r2SCAN+rVV10 gives a surface Ni atom (bonded to 4 Si, and to O of the adsorbate; level with the adsorbate-free surface's top heavy atom) beside reacted O3 (split into O (on Si) and 2 × O (on Ni and Si)) on clean (010) face of orthorhombic NiSi (Pnma, shortest axis b) (adsorbed at a surface density of 0.89 × 10¹⁴ per cm²) (remark: the thin slab distorts; the surface is metastable, as it has a lower form; other products may be lower) a minimum Ni–Si bond length of 2.20 Å, a maximum Ni–Si bond length of 2.48 Å and a r(Ni_surf–O_ads) of 2.15 Å.